Formula & Case & Functional & Remark & Result \\
\hline
low-density a-InGaZnO4 (ρ = 4.75 g/cm³) & In atom (bonded to 5 O at 2.01 to 2.35 Å), quenched sample no. 2, free of defects & r2SCAN with semicore states & such values missed their lab check, which had only other elements; a learned potential made the glass & C_Q (e²qQ/h) of ¹¹⁵In -198 MHz \\
methylated amorphous SiO2 (a model of SiOCH), with 2.8 Si-CH3 and 1.4 OH per nm² & (tert-butylimido)tris(dimethylamido)tantalum adsorbed, 1.45 nm² cell, gas at 10 Pa & transition-state theory on ωB97M-V//r2SCAN+rVV10 & not checked against measurements; one patch of a glass that a learned potential made; the slab may have a lower form & log10(equilibrium coverage) of the molecularly adsorbed species at 250 °C, as a fraction of sites and with reactions neglected -7.4 \\
L21 Cu2TiAl & - & r2SCAN + Boltzmann transport with electron-phonon scattering & this method missed its lab check on Hall coefficients for a constant mean free path & ordinary Hall effect (OHE) coefficient at 295 K (weak field, negative for electrons) -2.07 ×10⁻¹⁰ m³/C; phonon-limited μH(295 K) 13 cm2/V·s \\
bond scission of adsorbed HN(CH3)2 that gives CH3NHCH2* and H* on tungsten (110) & - & RPBE//rev-vdW-DF2 & not checked against measurements & reaction energy with each species adsorbed separately -0.53 eV \\